According to SevenNet-l3i5+D3(BJ) (machine-learned potential), a (11-20)-oriented surface of lanthanum lutetium scandium oxide (La<sub>2</sub>LuScO<sub>6</sub>) (P3m1) (film thickness 3.7 Å) has a surface energy of 0.88 J/m2.

At the r2SCAN level, Mn substituting for V in VNi3Se4 (P-43m) (1 in 4) (remark: doubtful: the cells may be in different spin or electronic states, so their differences needn't come from the stated change) shows a change in volume per atom of 0.586 %.